DFT results

According to r²SCAN, PtAg5 (Cmmm, orthorhombic) has an Ag–Ag nearest-neighbor distance of 2.85 Å and a first-neighbor distance r(Pt–Ag) of 2.86 Å.

According to r²SCAN, ScZrCoZn (F-43m, cubic) has a first-neighbor distance r(Sc–Co) of 2.82 Å, a first-neighbor distance r(Sc–Zn) of 2.82 Å and a first-neighbor distance r(Zr–Co) of 2.82 Å.

According to r²SCAN, CaMgS2 (Cmcm, orthorhombic) has a first-neighbor distance r(Mg–S) of 2.41 Å and a first-neighbor distance r(Ca–S) of 2.70 Å.

At the r2SCAN+rVV10 level, C2H14B2N2 (P21/c) shows a first-neighbor distance r(H–N) of 1.02 Å, a first-neighbor distance r(C–H) of 1.09 Å and a first-neighbor distance r(H–B) of 1.21 Å.

At the r²SCAN level, MgPd4Te (Amm2, orthorhombic) shows a first-neighbor distance r(Pd–Te) of 2.72 Å and a first-neighbor distance r(Mg–Pd) of 2.73 Å.

At the r²SCAN level, VCu2Au3 (P4/mmm, tetragonal) shows a first-neighbor distance r(Cu–Au) of 2.66 Å and a first-neighbor distance r(V–Au) of 2.79 Å.

At the r2SCAN+rVV10 level, SrBiAs (Cmcm) shows an As–As nearest-neighbor distance of 2.57 Å, a Bi–Bi nearest-neighbor distance of 3.15 Å and a first-neighbor distance r(Sr–As) of 3.32 Å.

At the r²SCAN level, K2LiPaO4 (P2/m) shows a first-neighbor distance r(Pa–O) of 2.04 Å, a first-neighbor distance r(Li–O) of 2.13 Å and a first-neighbor distance r(K–O) of 2.67 Å.

At the r2SCAN+rVV10 level, C14H16N2O4 (Pc, monoclinic) shows a first-neighbor distance r(H–O) of 1.04 Å, a first-neighbor distance r(C–H) of 1.08 Å, a first-neighbor distance r(C–O) of 1.22 Å, a first-neighbor distance r(C–N) of 1.34 Å and a C–C nearest-neighbor distance of 1.38 Å.

According to r2SCAN+rVV10, Rb3Mn2S4 (C2/c, monoclinic) has a first-neighbor distance r(Mn–S) of 2.34 Å and a first-neighbor distance r(Rb–S) of 3.20 Å.

According to r²SCAN, SrIrO3 (R-3c, rhombohedral) has a first-neighbor distance r(Ir–O) of 2.02 Å and a first-neighbor distance r(Sr–O) of 2.42 Å.

At the r2SCAN+U level, PdCr2O6 (Pnnm) shows a first-neighbor distance r(Cr–O) of 1.84 Å and a first-neighbor distance r(Pd–O) of 1.97 Å.

At the r²SCAN level, YFe4Ga8 (I4/mmm, tetragonal) shows a first-neighbor distance r(Fe–Ga) of 2.53 Å and a first-neighbor distance r(Y–Ga) of 2.97 Å.

At the r2SCAN+rVV10 level, Y2MnTe4 (Fd-3m, cubic) shows a first-neighbor distance r(Mn–Te) of 2.73 Å and a first-neighbor distance r(Y–Te) of 3.07 Å.

According to r²SCAN, ScPtCuZn (F-43m, cubic) has a first-neighbor distance r(Pt–Zn) of 2.71 Å, a first-neighbor distance r(Sc–Cu) of 2.71 Å and a first-neighbor distance r(Sc–Pt) of 2.71 Å.

At the r2SCAN+rVV10 level, La5P4Se (Immm, orthorhombic) shows a first-neighbor distance r(La–P) of 2.94 Å and a first-neighbor distance r(La–Se) of 3.02 Å.

At the r2SCAN+rVV10 level, Cs4TlBr5 (I4) shows a first-neighbor distance r(Tl–Br) of 3.18 Å and a first-neighbor distance r(Cs–Br) of 3.54 Å.

At the r2SCAN+rVV10 level, TlErS2 (R-3m, rhombohedral) shows a first-neighbor distance r(Er–S) of 2.71 Å and a first-neighbor distance r(Tl–S) of 3.20 Å.

According to r²SCAN, La2AgAu3 (Fmmm, orthorhombic) has a first-neighbor distance r(Ag–Au) of 2.72 Å and a first-neighbor distance r(La–Au) of 3.31 Å.

At the r2SCAN+rVV10 level, Li2TlInTe4 (I-4, tetragonal) shows a first-neighbor distance r(Li–Te) of 2.74 Å, a first-neighbor distance r(In–Te) of 2.80 Å and a first-neighbor distance r(Tl–Te) of 2.86 Å.

According to r2SCAN+rVV10, ordered Rb0.5K1.5AgBi (Pm, monoclinic) has a first-neighbor distance r(Ag–Bi) of 2.77 Å, a first-neighbor distance r(K–Bi) of 3.60 Å, a K–K nearest-neighbor distance of 3.68 Å and a first-neighbor distance r(Rb–Bi) of 3.69 Å.

At the r2SCAN+rVV10 level, AcAu2Br8 (I422, tetragonal) shows a first-neighbor distance r(Au–Br) of 2.51 Å and a first-neighbor distance r(Ac–Br) of 3.15 Å.

At the r²SCAN level, La2Pd3Zn5 (Ibam) shows a first-neighbor distance r(Pd–Zn) of 2.54 Å, a Zn–Zn nearest-neighbor distance of 2.54 Å and a first-neighbor distance r(La–Pd) of 3.13 Å.

According to r²SCAN, TaPd2Au2 (C2/m) has a first-neighbor distance r(Ta–Pd) of 2.76 Å and an Au–Au nearest-neighbor distance of 2.80 Å.